Crystal, System, Method, Remark, Initial-state O 1s binding energy relative to the average for oxygen in the defect-free film [eV], Defect-induced initial-state shift in the O 1s binding energy of the same atom [eV]
"InGaZnO4 (amorphous, low density, 4.75 g/cm³)", "O atom (bonded to 2 In and 2 Zn; 3.16 Å from the defect) at interstitial H (charge -1; as H on metal; nearest metals Zn at 1.7 Å, In at 1.8 Å, Zn at 2.9 Å, In at 3.2 Å and Ga at 3.3 Å)", r²SCAN, "not checked against measurements; a learned potential made the glass; usually not the lowest form at this charge; without the cell's charged background, about 0.2 eV higher per unit of positive charge; with the core hole its sign may differ", -0.17, -0.28